DFT results

NH3 (space group P213) by r2SCAN+SOC -> valence-band spin splitting 0.00 meV, conduction-electron spin splitting 0.00 meV
K$_2$LiSrBr$_5$ (space group Cmc2$_1$) by r2SCAN+SOC -> valence-band spin splitting 3 meV, valence-band spin-splitting constant 0.06 eV Å, conduction-electron spin splitting 0.00 meV
RbTlCu$_2$Cl$_4$ (space group I222) by r2SCAN+SOC -> valence-band spin splitting 0.00 meV, conduction-electron spin splitting 310 meV, CB spin-splitting coefficient α 1.3 eV Å
C$_{16}$H$_8$O$_8$Th (space group C2/c) by r2SCAN+SOC -> valence-band spin splitting 0.00 meV, valence-band spin-splitting constant 0.00 eV Å, conduction-electron spin splitting 0.00 meV, CB spin-splitting coefficient α 0.00 eV Å
CsRb$_5$Br$_6$ (space group C2/m) by r2SCAN+SOC -> valence-band spin splitting 0.00 meV, valence-band spin-splitting constant 0.00 eV Å, conduction-electron spin splitting 0.00 meV, CB spin-splitting coefficient α 0.00 eV Å
monoclinic AgO by r2SCAN+SOC -> valence-band spin splitting 0.00 meV, valence-band spin-splitting constant 0.00 eV Å, conduction-electron spin splitting 0.00 meV, CB spin-splitting coefficient α 0.00 eV Å
NaAuI$_6$ (space group P$\bar{1}$) by r2SCAN+SOC -> valence-band spin splitting 0.00 meV, valence-band spin-splitting constant 0.00 eV Å, conduction-electron spin splitting 0.00 meV, CB spin-splitting coefficient α 0.00 eV Å
NaLi$_2$Bi$_3$S$_6$ (space group C2/m) by r2SCAN+SOC -> valence-band spin splitting 0.00 meV, valence-band spin-splitting constant 0.00 eV Å, conduction-electron spin splitting 0.00 meV, CB spin-splitting coefficient α 0.00 eV Å
C$_7$H$_{11}$NO$_4$ (space group P2$_1$) by r2SCAN+SOC -> valence-band spin splitting 2 meV, conduction-electron spin splitting 0.00 meV
KLiSeO$_3$·2H$_2$O (space group P1) by r2SCAN+SOC -> valence-band spin splitting 1 meV, conduction-electron spin splitting 10 meV, CB spin-splitting coefficient α 0.11 eV Å
LaMoO$_4$F (space group C2/m) by r2SCAN+SOC -> valence-band spin splitting 0.00 meV, valence-band spin-splitting constant 0.00 eV Å, conduction-electron spin splitting 0.00 meV, CB spin-splitting coefficient α 0.00 eV Å
CsKPtSe$_2$ (space group Imm2) by r2SCAN+SOC -> valence-band spin splitting 6 meV, valence-band spin-splitting constant 0.14 eV Å, conduction-electron spin splitting 16 meV
RbAgBr$_6$ (space group P$\bar{1}$) by r2SCAN+SOC -> valence-band spin splitting 0.00 meV, valence-band spin-splitting constant 0.00 eV Å, conduction-electron spin splitting 0.00 meV, CB spin-splitting coefficient α 0.00 eV Å
Hf$_3$Sn$_2$S$_8$ (space group C2/m) by r2SCAN+SOC -> valence-band spin splitting 0.00 meV, valence-band spin-splitting constant 0.00 eV Å, conduction-electron spin splitting 0.00 meV, CB spin-splitting coefficient α 0.00 eV Å
Rb2LiPS4 (space group P-1) by r2SCAN+SOC -> valence-band spin splitting 0.00 meV, valence-band spin-splitting constant 0.00 eV Å, conduction-electron spin splitting 0.00 meV, CB spin-splitting coefficient α 0.00 eV Å
Rb$_4$Ca$_3$Br$_{10}$ (space group I4/mmm) by r2SCAN+SOC -> valence-band spin splitting 0.00 meV, valence-band spin-splitting constant 0.00 eV Å, conduction-electron spin splitting 0.00 meV, CB spin-splitting coefficient α 0.00 eV Å
HfAs$_8$O$_{18}$ (space group C2/c) by r2SCAN+SOC -> valence-band spin splitting 0.00 meV, valence-band spin-splitting constant 0.00 eV Å, conduction-electron spin splitting 0.00 meV, CB spin-splitting coefficient α 0.00 eV Å
C$_8$H$_4$F$_3$NO$_3$ (space group Pnma) by r2SCAN+SOC -> valence-band spin splitting 0.00 meV, valence-band spin-splitting constant 0.00 eV Å, conduction-electron spin splitting 0.00 meV, CB spin-splitting coefficient α 0.00 eV Å
C12H2F8N2S4 (space group P21/c) by r2SCAN+SOC -> valence-band spin splitting 0.00 meV, valence-band spin-splitting constant 0.00 eV Å, conduction-electron spin splitting 0.00 meV, CB spin-splitting coefficient α 0.00 eV Å
LaMgReO$_6$ (space group P312) by r2SCAN+SOC -> valence-band spin splitting 41 meV, conduction-electron spin splitting 6 meV, CB spin-splitting coefficient α 0.12 eV Å
K2HfF6 (space group Fm-3m) by r2SCAN+SOC -> valence-band spin splitting 0.00 meV, valence-band spin-splitting constant 0.00 eV Å, conduction-electron spin splitting 0.00 meV, CB spin-splitting coefficient α 0.00 eV Å
C$_4$H$_8$N$_6$ (space group P2$_1$/c) by r2SCAN+SOC -> valence-band spin splitting 0.00 meV, valence-band spin-splitting constant 0.00 eV Å, conduction-electron spin splitting 0.00 meV, CB spin-splitting coefficient α 0.00 eV Å
RbBr2F11 (space group I4/mcm) by r2SCAN+SOC -> valence-band spin splitting 0.00 meV, valence-band spin-splitting constant 0.00 eV Å, conduction-electron spin splitting 0.00 meV, CB spin-splitting coefficient α 0.00 eV Å
Sr2NBr (space group P63/mmc) by r2SCAN+SOC -> valence-band spin splitting 0.00 meV, valence-band spin-splitting constant 0.00 eV Å, conduction-electron spin splitting 0.00 meV, CB spin-splitting coefficient α 0.00 eV Å